Computed values

According to hybrid DFT (HSE06), Ni on La's site in hexagonal La2O3 (P-3m1) (charge +1, spin 2, about Cs symmetry, nucleus: La with 7 O at 2.32 to 2.68 Å, 5.97 Å from the atom with the most spin) (remark: hardly checked against measurements for such a metal; a lower, rearranged state exists; the isotropic part lacks core polarization) has a principal ¹³⁹La hyperfine coupling of smallest magnitude of -6.96 MHz, an intermediate-magnitude principal value of the ¹³⁹La hyperfine tensor of -6.96 MHz and a largest-magnitude principal value of the ¹³⁹La hyperfine tensor of 14.0 MHz.